{"compound": "C6H10Te6", "space_group": "C2", "system": "under 6 GPa", "method": "r2SCAN+D3(BJ)", "density of states N(E) averaged over approximately E_F ± 0.4 eV [states/eV per atom]": 0.148}
{"compound": "C7 Si9", "space_group": "P3m1", "method": "optB88-vdW", "density of states N(E) averaged over approximately E_F ± 0.4 eV [states/eV per atom]": 0.199}
{"compound": "Hf2 S10 Sn1 V2", "space_group": "P-3m1", "system": "using the Hf2SnV2Se10 cell parameters", "method": "r2SCAN+rVV10", "density of states N(E) averaged over approximately E_F ± 0.4 eV [states/eV per atom]": 0.357, "spin polarization around the Fermi energy [%]": 86.13, "largest on-site spin moment [μ_B]": 1.428}
{"compound": "Co6 Ta1 Ti5", "space_group": "Cmmm", "method": "DFT (r2SCAN)", "density of states N(E) averaged over approximately E_F ± 0.4 eV [states/eV per atom]": 0.681, "spin polarization around the Fermi energy [%]": 68.40, "largest on-site spin moment [μ_B]": 1.421}
{"compound": "Cd4Sn4Se7Te", "space_group": "Pmm2", "system": "on the lattice of Cd4Zn4Se7Te", "method": "DFT-PBEsol", "density of states N(E) averaged over approximately E_F ± 0.4 eV [states/eV per atom]": 0.317}
{"compound": "La3YAu4Sn4", "space_group": "C2/m", "method": "r2SCAN+SOC", "density of states N(E) averaged over approximately E_F ± 0.4 eV [states/eV per atom]": 0.414}
{"compound": "MoCr2AlC2", "space_group": "P63/mmc", "method": "r2SCAN+rVV10", "density of states N(E) averaged over approximately E_F ± 0.4 eV [states/eV per atom]": 0.501, "spin polarization around the Fermi energy [%]": 15.21, "largest on-site spin moment [μ_B]": 1.903}
{"compound": "Zr2SeS", "space_group": "C2/c", "method": "TM", "density of states N(E) averaged over approximately E_F ± 0.4 eV [states/eV per atom]": 0.602}